Simulation summary

With r2SCAN meta-GGA, we obtain for an O atom (bonded to 2 Ga and 1 Zn at 1.84 to 2.04 Å) in a-InGaZnO4 (low density, 4.75 g/cc) (quenched structure 2, no defects) (remark: such values missed their lab check; a learned potential made the glass) a ¹⁷O quadrupolar coupling constant C_Q of 5.42 MHz and a η (EFG) of 0.33.